First-principles data

According to RPBE on rescaled r²SCAN geometries, brittle cleavage along a (100) sheet of Pd solutes occupying Mo lattice sites in molybdenum (Im-3m) (1 Pd per 4 primitive in-plane unit cells (planar density 2.52 × 10¹⁴ cm⁻²), electrically neutral cell, fracture plane between layers initially 1.58 Å apart) (remark: not checked against measurements; may be of another magnetic state) has an ideal work of separation to form two relaxed surfaces of 5.03 J m⁻².

At the PBE0-D3(BJ)/SMD//B3LYP-D4 level, the wet-etch reaction in which OH⁻(aq) breaks the Si-Si bond of silicon native oxide modeled as a SiH(OSiH3)2-SiH3 cluster (associative pathway, 3 additional explicit waters, etchant concentration 1 mol/L) (remark: this method missed its lab check) shows a ΔG‡(TS1) vs. separated reactants (Si–O formation + H transfer, 25 °C) of 40.1 kJ mol⁻¹.

At the DFT-r2SCAN level, InP (F-43m) with Hg on 1.56% of the In sites (3.1×10²⁰ cm⁻³) (periodic array of neutral dopants, at the undoped r2SCAN+rVV10 lattice, no spin-orbit coupling) (remark: not checked against measurements) shows a calculated intrinsic band gap of the host material of 1.076 eV.

According to r²SCAN on HSE06 geometries, a nearest-neighbor As(Si)–S(Si) pair in diamond cubic silicon (charge 0, spin 1/2, about Cs symmetry, nucleus: Si with 4 Si at 2.35 to 2.36 Å, 3.84 Å from the atom with the most spin, mean of 2 alike) (remark: the cell is far too small for this state; the isotropic part lacks core polarization) has a ²⁹Si isotropic hyperfine coupling constant of -19.0 MHz and a b(²⁹Si) (A∥ = a + 2b) of -0.75 MHz.